First-principles data

[rev-vdW-DF2] surface step H2* + Br* → HBr* + H* over Al-terminated Al3Ta(110) (remark: not checked against measurements): ΔrE for separately adsorbed species = 1.54 eV
[r2SCAN+rVV10//rev-vdW-DF2] the reaction SiH2* → SiH* + H* on Si-terminated C54-TiSi2(111) (remark: not checked against measurements): ΔrE for separately adsorbed species = -0.04 eV